{"compound": "an isolated pair of neutral Si and Cl atoms", "system": "lowest electronic state found, head-on collision, by centre-of-mass energy", "method": "scalar-relativistic PBE0", "remark": "not checked against measurements", "r_min at 1 eV [Å]": 1.544, "r_min at 3 eV [Å]": 1.489, "r_min at 10 eV [Å]": 1.363, "r_min at 30 eV [Å]": 1.179, "r_min at 100 eV [Å]": 0.904, "r_min at 300 eV [Å]": 0.636}